Bi8CoSi7O28 (P1) | r²SCAN | volume per atom 14.0 Å^3/atom
SrMg3Ga2(311) (C2/m) | r²SCAN | work function 3.70 eV
Co2Al (P-3m1) | r²SCAN | r.m.s. velocity on the Fermi surface 5.77 10⁵ m/s | ω_p,a 5.82 eV | intraband plasma frequency for b-axis polarisation 5.82 eV | plasma frequency ω_p along c 5.51 eV
Ce2ThB6C3 (R-3m) | r²SCAN | volume per atom 12.0 Å^3/atom
CuV(PO4)2 (P2_1/m) | r2SCAN+U+rVV10 | theoretical density 3.85 g/cm³ | decomposition energy (negative if stable) 33 meV per atom
MgAl(HAsO4)(AsO4)·2H2O(11-1) (P2_1) | r2SCAN+rVV10 | surface energy γ 0.80 J/m^2
TaRu2Pt(110) (P4/mmm) | r²SCAN | work function 4.39 eV
Sc2MgAl5 (P4/mmm) | r²SCAN | bulk modulus B_0 84 GPa